First-principles data

rhombohedral ordered Mg0.2Zn0.8O (space group No. 166), neutral magnesium vacancy defect (Vac(Mg)), relative to the pure elements, supercell of 40 atoms by PBEsol+D3(BJ) (remark: doubtful: it includes the strain energy of another functional's geometry) → defect formation energy 7.42 eV
Ta2NbN3 (space group P-6), neutral Ta-on-Nb antisite, 36-atom cell, from the pure elements by MACE-MPA-0 (machine-learned potential) → defect formation energy -0.17 eV
rhombohedral ordered Ga0.8Al0.2As (space group No. 160), neutral gallium vacancy defect (Vac(Ga)) (site 1 of 4), relative to the pure elements, supercell of 40 atoms by PET-OMat-S+D3(BJ) (machine-learned potential) → defect formation energy 3.02 eV
α-Si3N4 (space group P31c), neutral N vacancy (site 2 of 4), 28-atom cell, Si-rich by r2SCAN (remark: doubtful: it includes the strain energy of another functional's geometry) → defect formation energy 3.98 eV
Hf2ZrS4Te2, neutral Zr-on-Hf antisite in a sheet, 36-atom cell, from the pure elements by PBE (remark: doubtful: it includes the strain energy of another functional's geometry) → defect formation energy -0.07 eV
trigonal ordered Sc0.5In0.5N (space group No. 156), neutral oxygen interstitial (O(i)), relative to the pure elements, supercell of 36 atoms by PBEsol → defect formation energy 0.37 eV
zinc-blende AlP (space group F-43m), neutral H interstitial, 54-atom cell, P-rich by PBE (remark: doubtful: it includes the strain energy of another functional's geometry) → defect formation energy 1.90 eV
zinc-blende InAs (space group F-43m), neutral In vacancy, 32-atom cell, In-rich by PBE → defect formation energy 3.39 eV
triclinic Al2TaNbN4O2 (space group No. 1), neutral nitrogen vacancy defect (Vac(N)) (site 1 of 4), relative to the pure elements, supercell of 30 atoms by r2SCAN (remark: doubtful: it includes the strain energy of another functional's geometry) → defect formation energy 4.53 eV
KLiTi4O8 (space group F-43m), neutral O vacancy (4-fold site), 28-atom cell, from the pure elements by MACE-MPA-0 (machine-learned potential) → defect formation energy 5.37 eV
Ba3Sr (space group Fm-3m), neutral Sr vacancy, 32-atom cell, Ba-rich by PBE (remark: doubtful: it includes the strain energy of another functional's geometry) → defect formation energy 2.25 eV
LuFeGaO4 (space group R3m), neutral Fe-on-Lu antisite, 28-atom cell, from the pure elements by PBEsol (remark: doubtful: it includes the strain energy of another functional's geometry) → defect formation energy 6.04 eV
rhombohedral K4ZnAs2 (space group No. 166), neutral potassium vacancy defect (Vac(K)) (10-fold site), relative to the pure elements, supercell of 28 atoms by PW91 (remark: doubtful: it includes the strain energy of another functional's geometry) → defect formation energy 1.89 eV
orthorhombic YScIn2N4 (space group No. 47), neutral nitrogen self-interstitial (N(i)), relative to the pure elements, supercell of 32 atoms by WC (remark: doubtful: it includes the strain energy of another functional's geometry) → defect formation energy 2.08 eV
monoclinic GeSi2 (space group No. 12), neutral germanium vacancy defect (Vac(Ge)) (next to 3 Ge and 1 Si), in the germanium-rich limit, using a cell of 72 atoms by PBEsol (remark: doubtful) → defect formation energy 2.41 eV
HfSSe (space group P2/m), neutral Hf vacancy (next to 2 S and 4 Se), 24-atom cell, from the pure elements by PET-OMat-S+D3(BJ) (machine-learned potential) → defect formation energy 7.79 eV